formula & method & remark & site-to-site standard deviation of the lowest H hopping barrier, metal-to-metal hops, q = -1 [eV] \\
\hline
interstitial H in amorphous Ga-Sn oxide (Ga:Sn = 1:1) & r2SCAN & a learned potential made the glass; not checked against measurements; in r2SCAN it would probably ionise first at some sites & 0.57 \\
interstitial H in amorphous In-Ga-Sn-Zn oxide (In:Ga:Sn:Zn = 2:1:1:2) & HSE06 (relaxed in HSE06) & a learned potential made the glass; not checked against measurements; in r2SCAN it would probably ionise first at some sites & 0.27 \\